DFT results

Formula; Symmetry; Case; Method; Remark; Result
LaNi₃Ge₂ (0001) surface; #194; -; r2SCAN meta-GGA; on the La side of (0001), next to La; r2SCAN dissociative adsorption energy of H₂ (adjacent fragments) -1.83 eV
ditungsten trinitride (0001) surface; #194; -; r2SCAN meta-GGA; on (0001), next to N; r2SCAN dissociative adsorption energy of H₂ (adjacent fragments) -3.19 eV
Zr3Cu4Si2; P-62m; (11-21) surface; r2SCAN meta-GGA; on the Cu side of (11−21), next to Cu and Zr; r2SCAN dissociative adsorption energy of H₂ (adjacent fragments) -1.58 eV
IrO3; R-3c; (11-20) surface; r2SCAN meta-GGA; on (11−20), next to Ir and O; r2SCAN dissociative adsorption energy of H₂ (adjacent fragments) -1.27 eV
Nb₃W₅ (112̄0) surface; #160; -; r2SCAN meta-GGA; on (11−20), next to Nb and W; r2SCAN dissociative adsorption energy of H₂ (adjacent fragments) -1.84 eV
zirconium ditelluride (100) surface; #227; -; r2SCAN meta-GGA; on (100), nearest to Te and Zr; r2SCAN dissociative adsorption energy of H₂ (adjacent fragments) 0.40 eV
Sc₆FeAs₂ (101̄0) surface; #189; -; r2SCAN meta-GGA; on (10−10), next to Sc; r2SCAN dissociative adsorption energy of H₂ (adjacent fragments) -2.15 eV
NbMnGe (112̄1) surface; #189; -; r2SCAN meta-GGA; on the MnGe side of (11−21), nearest to Mn; r2SCAN dissociative adsorption energy of H₂ (adjacent fragments) -1.59 eV
AgCuZnSiTe4; I-4; (110) surface; r2SCAN meta-GGA; on (110), next to Cu, Te and Zn; r2SCAN dissociative adsorption energy of H₂ (adjacent fragments) 0.11 eV
InGa₇As₈ (110) surface; #216; -; r2SCAN meta-GGA; on the GaAs side of (110), next to As and Ga; r2SCAN dissociative adsorption energy of H₂ (adjacent fragments) 0.34 eV
Gd₃GaO (100) surface; #62; -; r2SCAN meta-GGA; on (100), next to Gd; r2SCAN dissociative adsorption energy of H₂ (adjacent fragments) -0.81 eV
Ti₃Zn₃C (110) surface; #227; -; r2SCAN meta-GGA; on (110), next to Ti; r2SCAN dissociative adsorption energy of H₂ (adjacent fragments) -2.28 eV
EuH (111) surface; #225; -; r2SCAN meta-GGA; on (111), next to Eu; r2SCAN dissociative adsorption energy of H₂ (adjacent fragments) -1.64 eV
ScIrGe (101) surface; #62; -; r2SCAN meta-GGA; on (101), next to Ge, Ir and Sc; r2SCAN dissociative adsorption energy of H₂ (adjacent fragments) -0.75 eV
In2SnS; I-42d; (110) surface; r2SCAN meta-GGA; on (110), next to In and Sn; r2SCAN dissociative adsorption energy of H₂ (adjacent fragments) 0.02 eV
Zr₄Cu₂In₅ (100) surface; #12; -; r2SCAN meta-GGA; on (100), next to In and Zr; r2SCAN dissociative adsorption energy of H₂ (adjacent fragments) 0.04 eV
Ti₃Mn₂Hg (001) surface; #123; -; r2SCAN meta-GGA; on the Ti side of (001), next to Ti; "r2SCAN dissociative adsorption energy of H₂ (adjacent fragments) -1.26 eV; TS energy for H₂ bond scission calculated with the r2SCAN meta-GGA -0.03 eV"
Sc₃InN₂ (0001) surface; #194; -; r2SCAN meta-GGA; on the Sc side of (0001), next to Sc; r2SCAN dissociative adsorption energy of H₂ (adjacent fragments) -2.41 eV
Ti6Ga2O; Fm-3m; (111) surface; r2SCAN meta-GGA; on (111), next to Ti; r2SCAN dissociative adsorption energy of H₂ (adjacent fragments) -2.76 eV
chalcopyrite zinc silicon arsenide (110) surface; -; -; r2SCAN meta-GGA; on (110), next to As and Si; r2SCAN dissociative adsorption energy of H₂ (adjacent fragments) -0.99 eV
CeScO3; Pnma; (100) surface; r2SCAN meta-GGA; on (100), next to Ce, O and Sc; r2SCAN dissociative adsorption energy of H₂ (adjacent fragments) -0.38 eV
SrMg₄Ag (001) surface; #51; -; r2SCAN meta-GGA; on (001), next to Mg and Sr; r2SCAN dissociative adsorption energy of H₂ (adjacent fragments) -1.46 eV
chalcopyrite GaAlN₂ (110) surface; -; -; r2SCAN meta-GGA; on (110), next to Al and N; r2SCAN dissociative adsorption energy of H₂ (adjacent fragments) -1.37 eV
wulfenite (lead(II) molybdate); -; (001) surface plane; r2SCAN meta-GGA; on (001), next to Mo and O; r2SCAN dissociative adsorption energy of H₂ (adjacent fragments) 0.83 eV
Cu₂ZnSiTeS₃ (010) surface; #8; -; r2SCAN meta-GGA; on (010), next to Cu, S and Zn; r2SCAN dissociative adsorption energy of H₂ (adjacent fragments) -0.07 eV
TbMgGa (101̄0) surface; #189; -; r2SCAN meta-GGA; on the TbMgGa side of (10−10), next to Ga, Mg and Tb; r2SCAN dissociative adsorption energy of H₂ (adjacent fragments) -1.68 eV
La4N3F; R-3m; (0001) surface; r2SCAN meta-GGA; on the La side of (0001), next to La; r2SCAN dissociative adsorption energy of H₂ (adjacent fragments) -1.80 eV
Ta₂Nb₅W₅ (001) surface; #12; -; r2SCAN meta-GGA; on the TaNbW side of (001), next to Nb, Ta and W; r2SCAN dissociative adsorption energy of H₂ (adjacent fragments) -2.11 eV
ZrFeSi (101) surface; #62; -; r2SCAN meta-GGA; on (101), next to Fe and Zr; r2SCAN dissociative adsorption energy of H₂ (adjacent fragments) -2.31 eV
chalcopyrite zinc tin phosphide (110) surface; -; -; r2SCAN meta-GGA; on (110), next to P and Sn; r2SCAN dissociative adsorption energy of H₂ (adjacent fragments) -1.03 eV
Fe₃Ir₅ (221) surface; #65; -; r2SCAN meta-GGA; on (221), next to Ir; r2SCAN dissociative adsorption energy of H₂ (adjacent fragments) -1.26 eV
GdCdIn₂ (110) surface; #63; -; r2SCAN meta-GGA; on (110), next to Gd and In; r2SCAN dissociative adsorption energy of H₂ (adjacent fragments) 0.12 eV